First-principles data

- shorted capacitor with a tetragonal BaTiO$_{3}$ (001) ferroelectric layer (P4mm) on SrRuO$_{3}$(001) and under SrVO$_{3}$(001), each electrode SrO-terminated at the film, 17 cation planes thick, ending in TiO2, cubic perovskite SrRuO3 and cubic perovskite SrVO3 strained to fit the film, abrupt single-domain model, polarized away from the top interface, at the interface that the polarization points away from: r²SCAN+rVV10 (remark: not checked against measurements) number of contacts from film Ti to electrode Sr, normalized by interface area 25.4 per nm², min. contact length (film Ti to electrode Sr) 3.41 Å, ⟨d⟩ of Ti(film)–Sr(electrode) contacts 3.41 Å, number of contacts from film Ba to electrode Sr, normalized by interface area 6.4 per nm², min. contact length (film Ba to electrode Sr) 3.92 Å, ⟨d⟩ of Ba(film)–Sr(electrode) contacts 3.92 Å